Calculated properties

With LC-ωPBE-D3(BJ)/SMD//B3LYP-D4, we obtain for the aqueous oxidation of the Si-Si bond of Si(SiH3)(OH)2-SiH3 (a cluster model of silicon) by H2O2 with H3O⁺ (3 additional explicit water molecules, 1 M preassociated etchant, stepwise oxidation) (remark: this method missed its lab check) an activation free energy at 25 °C (largest rise from the reactants or any earlier minimum) of 106.6 kJ mol⁻¹ and a common logarithm of the transition-state theory (TST) rate per bond per second with 1 molar pre-associated etchant at 25 °C of -5.9.

Calculations on the gas-phase reaction CH3C(O)CHCO → OCCHCO + CH3 with RPBE//PBE0-D3(BJ) (remark: not checked against measurements) yield a reaction enthalpy ΔrH at T = 298 K of 297.9 kJ mol⁻¹.

With r²SCAN, we obtain for an In atom (neighbours O at 2.08, 2.20, 2.21, 2.26, 2.27 and 2.27 Å; nearest metal Ga at 3.07 Å) in amorphous In-Ga-Zn oxide (In:Ga:Zn = 1:3:6) (defect-free, quenched sample 2) (remark: not checked against measurements; a learned potential made the glass) an initial-state In 1s core-level binding energy shift relative to the In average in the defect-free film of -0.09 eV.

Calculations on fluorine on the oxygen site complexed with an oxygen-site vacancy in m-hafnium(IV) oxide (3-fold Hf-coordinated O site (mean distance 2.08 Å) and 3-fold Hf-coordinated O site (mean distance 2.08 Å), total magnetic moment 1 μB for q = +2 and 0 μB for q = +1, metastable configuration for q = +1) with DD-r2SCAN (remark: the pair isn't bound at some charges; such barriers missed their lab check, and real ones can be far lower) yield a classical barrier for electron capture at charge state +2 (configuration-coordinate diagram) of 0.36 eV and a Marcus electron-capture barrier, q = +2 of 0.26 eV.

Calculations on the gas-phase ligand exchange Ru(CH3)Cp(CO)2 + AlH3 → RuHCp(CO)2 + AlH2(CH3) with PW6B95-D3(BJ)//ωB97X-D3(BJ) (remark: not checked against measurements) yield an enthalpy change of the reaction at 298 K of -71.5 kJ mol⁻¹.

With PBEsol ΔSCF on r2SCAN geometries, we obtain for a substitutional gallium dopant complexed with hydrogen at an interstitial site in elemental silicon (charge 0, atom: Ga with 1 H at 1.72 Å and 3 Si at 2.35 to 2.37 Å, part of the defect) (remark: such values missed their lab check, which had only other elements; one k-point can split like atoms by about 0.3 eV) a Ga 2p core-level binding energy shift relative to substitutional Ga on the Si site in charge state -1 of 0.93 eV.

With r2SCAN-D4//ωB97X-D3(BJ), we obtain for the gas-phase dissociative ionization e⁻ + GaMe2(StBu) → GaMe2⁺ + StBu + 2 e⁻ (remark: not checked against measurements) a thermodynamic energy threshold E_thr at 0 K of 9.52 eV.

Calculations on the gas-phase dissociative ionization e⁻ + Hnacnac → CH3NHCCHC(CH3)NCH3⁺ + CH3 + 2 e⁻ (parent molecule: N,N'-dimethyl-2,4-pentanediimine (enamine)) with PBE0-D3(BJ)//ωB97X-D3(BJ) yield a thermodynamic energy threshold E_thr at 0 K of 10.17 eV.